{"formula": "monoclinic CrInTe4", "sg": "C2/m", "xc": "r2SCAN+rVV10", "log moment slope with log volume": 0.65, "hydrostatic bulk modulus [GPa]": 46.3}
{"formula": "tetragonal Al2InSr5", "sg": "I4/mcm", "xc": "r²SCAN", "log moment slope with log volume": -0.01, "hydrostatic bulk modulus [GPa]": 24.2}
{"formula": "rhombohedral Al2Co15Ce2", "sg": "R-3m", "xc": "r²SCAN", "log moment slope with log volume": 0.80, "hydrostatic bulk modulus [GPa]": 153}
{"formula": "hexagonal CdPdCe", "sg": "P-62m", "xc": "r²SCAN", "log moment slope with log volume": 0.74, "hydrostatic bulk modulus [GPa]": 74.6}
{"formula": "tetragonal Pd6FeTi", "sg": "P4/mmm", "xc": "r²SCAN", "log moment slope with log volume": 0.01, "hydrostatic bulk modulus [GPa]": 191}
{"formula": "orthorhombic PdNi4La", "sg": "Cmmm", "xc": "r²SCAN", "log moment slope with log volume": 1.84, "hydrostatic bulk modulus [GPa]": 142}
{"formula": "rhombohedral CrMnTe3", "sg": "R-3", "xc": "r2SCAN+rVV10", "log moment slope with log volume": 0.61, "hydrostatic bulk modulus [GPa]": 56.6}
{"formula": "hexagonal Fe5La", "sg": "P6/mmm", "xc": "r²SCAN", "log moment slope with log volume": 0.66, "hydrostatic bulk modulus [GPa]": 101}